Computed values

* isolated slab with 8 metal-atom layers built from bulk ferroelectric Pca21 Hf$_{0.5}$Zr$_{0.5}$O$_{2}$ in the (100) orientation, polar c axis, layer-by-layer Hf/Zr ordering, 2 adsorbed H$_{2}$O per face per 26 Å² surface unit cell: r²SCAN+rVV10 (remark: not checked against measurements) E − E$_{ref}$ (ref.: bulk monoclinic P21/c with isolated H$_{2}$O at 0 K) 25.1 meV per cation, energy of the parent bulk crystal relative to the bulk monoclinic (P21/c) phase 38.7 meV per cation
* slab model of the antipolar orthorhombic Pbca ZrO$_{2}$ (011) surface (free-standing, 8 cation layers), indexed in a 10.1 × 5.3 × 5.1 Å basis, double-sided H$_{2}$O adsorption, 6 per side per 74 Å² cell: one-shot HSE06 on r²SCAN+rVV10 orbitals and geometries (remark: not checked against measurements) E − E$_{ref}$ (ref.: bulk monoclinic P21/c with isolated H$_{2}$O at 0 K) 37.1 meV per cation, energy of the parent bulk crystal relative to the bulk monoclinic (P21/c) phase 54.5 meV per cation
* slab model of the monoclinic HfO$_{2}$ (001) surface (P21/c, free-standing, 6 cation layers), after adsorption of 4 H$_{2}$O per 26 Å² on each of the two surfaces: r²SCAN on r²SCAN+rVV10 geometries (remark: not checked against measurements) E − E$_{ref}$ (ref.: bulk monoclinic P21/c with isolated H$_{2}$O at 0 K) -259.5 meV per cation